Calculated properties

compound & case & method & remark & log10 of the reactive sticking coefficient at 300 °C, neglecting site blocking by the layer \\
\hline
reaction Ru(EtCp)(dmpd)* → Ru(dmpd)* + (EtCp)* on Ru(10-15) precovered with 11.8 H per nm² & 1.69 nm² cell, dmpd: 2,4-dimethylpentadienyl & harmonic transition-state theory on RPBE//rev-vdW-DF2 & the barrier may be far too high, as the path may not begin at the reactant's lowest pose; DFT didn't follow the whole path; may be too fast, as any rise to the separated fragments isn't counted & -22.8 \\
the reaction Co(tmeda)Cl2* → Co(tmeda)Cl* + Cl* on Si-terminated CoSi2(111) precovered with 8.1 H per nm² & 1.49 nm² cell, tmeda: tetramethylethylenediamine & harmonic transition-state theory on RPBE//rev-vdW-DF2 & the layer has a lower arrangement that the search missed; the barrier may be far too high, as the path may not begin at the reactant's lowest pose; the barrier may be far too high, as the top wasn't joined to the reactant; no saddle, as the path falls straight to the products; may be too fast, as any rise to the separated fragments isn't counted & -8.6 \\